Computed values

[r²SCAN] cubic Laves phase LaAl2: closest Al–Al contact distance = 2.88 Å, NN La–Al separation = 3.37 Å
[r²SCAN] lithium zinc indium sulfide LiZn2InS4 (space group I-42m, No. 121): NN Zn–S separation = 2.35 Å, NN Li–S separation = 2.39 Å, NN In–S separation = 2.47 Å
[r²SCAN] VMnNi2 (space group I4/mmm): closest Ni–Ni contact distance = 2.54 Å, NN V–Mn separation = 2.54 Å
[r²SCAN] niobium rhodium arsenide NbRhAs2 (space group Pnma, No. 62): NN Rh–As separation = 2.44 Å, NN Nb–As separation = 2.63 Å
[r²SCAN] Sc2NiZn16 intermetallic (space group R3m, No. 160): closest Zn–Zn contact distance = 2.48 Å, NN Ni–Zn separation = 2.52 Å, NN Sc–Ni separation = 2.91 Å, NN Sc–Zn separation = 3.03 Å
[r2SCAN+rVV10] magnesium uranium iodide MgUI6 (space group P-31m, No. 162): NN Mg–I separation = 2.93 Å, NN U–I separation = 3.01 Å
[r²SCAN] tantalum molybdenum gallium carbide TaMoGaC (space group P-3m1, No. 164): NN Mo–C separation = 2.12 Å, NN Ta–C separation = 2.17 Å, NN Mo–Ga separation = 2.73 Å
[r2SCAN+rVV10] Li2CuI4 (space group P-42m): NN Cu–I separation = 2.60 Å, NN Li–I separation = 2.75 Å
[r²SCAN] Y3VCo8 intermetallic (space group R3m, No. 160): closest Co–Co contact distance = 2.36 Å, NN V–Co separation = 2.39 Å, NN Y–Co separation = 2.92 Å
[r²SCAN] titanium iron arsenide Ti2FeAs (space group P2_1/m, No. 11): NN Fe–As separation = 2.42 Å, NN Ti–Fe separation = 2.46 Å
[r²SCAN] lanthanum zinc aluminum germanide LaZn2AlGe (space group P4/nmm, No. 129): NN Zn–Ge separation = 2.48 Å, NN Zn–Al separation = 2.57 Å, NN La–Ge separation = 3.25 Å
[r2SCAN+rVV10] thallium barium lead chloride TlBaPb2Cl8 (space group Pmmm, No. 47): NN Tl–Cl separation = 2.95 Å, NN Pb–Cl separation = 2.97 Å, NN Ba–Cl separation = 3.11 Å
[r²SCAN] Fr2OsO2F4 (space group C2/m, No. 12): NN Os–O separation = 1.74 Å, NN Os–F separation = 1.99 Å, NN Fr–F separation = 3.21 Å
[r2SCAN+U] Cu3TiCl2F6 (space group P-1): NN Ti–F separation = 1.82 Å, NN Cu–F separation = 1.91 Å, NN Cu–Cl separation = 2.17 Å
[r2SCAN+rVV10] Cs3Sr2Br2Cl5 (space group I4/mmm, No. 139): NN Sr–Cl separation = 2.80 Å, NN Sr–Br separation = 2.98 Å, NN Cs–Br separation = 3.53 Å, NN Cs–Cl separation = 3.75 Å
[r²SCAN] NaBa3Sm3Si6O20 (space group Ama2): NN Si–O separation = 1.58 Å, NN Sm–O separation = 2.29 Å, NN Na–O separation = 2.38 Å, NN Ba–O separation = 2.62 Å